{"formula": "ordered GeS0.5Se0.5", "sg": "R-3m", "xc": "PET-MAD-S 1.6 (machine-learned potential)", "V/N [Å^3/atom]": 21.2}